DFT results

TaSiC2 in R3m, no. 160, (11-20) facet, 6.4 Å thin film | DFT-PBEsol | surface energy 2.06 J/m²
LiNbO3-type LiTaO3, (11-20) facet, 5.1 Å thin film | PBE0@PBE | theoretical Eg^dir 6.436 eV; vs experimental value: bulk LiTaO3 (R3c): smallest direct gap = 4.9 eV (298 K)
TaNbN2 in P-6m2 | DFT-PBEsol | mean density of states in a window of roughly ±0.4 eV centred on EF 0.098 states/eV per atom | G_VRH 242.2 GPa | Young's modulus (Voigt–Reuss–Hill average) 590.5 GPa | C11 637.6 GPa | C12 219.8 GPa | C13 153.4 GPa
HfZrBr6Cl2 in P1, no. 1 | PBE+D3(BJ) | theoretical band gap 2.86 eV
ordered CdS0.5Se0.5 in P3m1, no. 156, (11-20) facet, 6.3 Å thin film | DFT-PBEsol | surface energy 0.36 J/m²
AgAl in R-3m | DFT-PBE | atomic volume 17.0 Å³/atom
ordered ZnS0.5Te0.5 in P3m1, no. 156, Al_Zn center (next to 4 Te), 25% Al doping | rev-vdW-DF2 | theoretical widest gap in the density of states around EF 0.236 eV | theoretical HOMO-LUMO energy gap ΔEHL 0.000 eV; vs experimental value: undoped ZnS0.5Te0.5 (alloy): band gap = 2.36 eV
TaMo intermetallic in Cmmm, no. 65, (100) facet, 11.2 Å thin film | optB88-vdW | mean density of states in a window of roughly ±0.2 eV centred on EF 1.173 states/eV per atom
InGaPSb in R3m, no. 160, (11-20) facet, 4.2 Å thin film | HSE06+D3(BJ) | electron affinity (EA) 3.39 eV
spinel LiTi2S4, Ti_Li^0 center, supercell size: 28 atoms, reference: pure elements | PET-OMAD-S (machine-learned potential) | energy of formation 0.91 eV
Cd2HgZn2S5 in Cm, Se substituting for S (site 2 of 5), 1 in 15 | DFT-PBE | unit-cell parameter a 7.046 angstrom | unit-cell edge length b 4.069 angstrom | unit-cell parameter c 16.95 angstrom | avg. dopant–NN distance (4 neighbors) 2.570 angstrom | relative variation of the volume per atom 0.939 %
TiSn2Se6 in R-3 | DFT (r2SCAN) | mean density of states in a window of roughly ±0.2 eV centred on EF 0.303 states/eV per atom
CoNiGeSi in Pmc2_1, no. 26, (010) facet, 5.8 Å thin film | DFT-PBEsol | surface energy 2.26 J/m²
NbWTe3Se, sheet | DFT-PBEsol | work function φ 5.01 eV
hafnium titanium sulfide Hf2TiS6 in C2/m, no. 12, two-dimensional structure, thickness of 2 layers | PBE+D3(BJ) | cleavage energy Ecl 0.45 J/m²
thallium oxide Tl2O, two-dimensional structure | rSCAN | E_vac − E_VBM 5.06 eV